Calculated properties

When neutral H at an interstitial site in MgRuNiGa (Pmmm) (32-atom cell, from the pure elements) is calculated with r2SCAN, the energy of formation is -0.09 eV. When PdAu2In(100) surface (I-4m2) (6.2 Å film) is calculated with PBEsol, the E_surf is 1.19 J/m^2. When Ti2Sn(001) surface (Pnma) (4.3 Å film) is calculated with PBEsol, the vacuum work function is 4.05 eV. When fergusonite LuNbO4 (C2/c) is calculated with SevenNet-l3i5 (machine-learned potential), the cell volume per atom is 12.1 A^3/atom. When a Re atom occupying a Pt lattice site in 1T-PtSe2 (1 in 9) is calculated with r2SCAN+rVV10, the cell length a is 3.714 Å, the cell parameter along the c axis is 5.429 Å, the average nearest-neighbor distance at the 6-coordinate dopant site is 2.540 Å and the volume change per atom is 1.463 %. When Cd4ZnS4Te(100) surface (I-4m2) (6.2 Å film) is calculated with BEEF-vdW (remark: doubtful: it includes the strain energy of another functional's geometry), the E_surf is 0.38 J/m^2. When a Sc atom occupying an Y lattice site in YRuAl11 (C2/m) (1 in 4) is calculated with PBEsol, the substitution energy E_sub is 0.77 eV. When a Mo atom occupying a W lattice site (site 4 of 5) in V2W5C2N5 (P3m1) (6.67% Mo) is calculated with TASK, the electronic DOS in a window of about ±0.4 eV centered on the Fermi energy is 0.307 states/eV per atom. We ran HSE12s on the (100) surface of ZnGeO3 (Pnma) (7.6 Å film) and found that its theoretical lowest direct bandgap is 3.696 eV. When SnGe6Si (Cm) is calculated with optB88-vdW, the electronic DOS in a window of about ±0.4 eV centered on the Fermi energy is 0.051 states/eV per atom. When Ti4Nb3(110) surface (I4/mmm) (9.2 Å film) is calculated with HSE06 (remark: doubtful: it includes the strain energy of another functional's geometry), the E_surf is 1.99 J/m^2. When the (100) surface of PtAu (P4/nmm) (11.2 Å film) is calculated with WC, the vacuum work function is 5.01 eV.